DFT (r2SCAN) predicts that La4Co3NiO10 (P-1) (remark: doubtful: the cells may be in different spin or electronic states, so their differences needn't come from the stated change) has a formation energy referenced to the C2/c phases of La2Ni2O5 and La2Co2O5 of 1.777 meV/atom.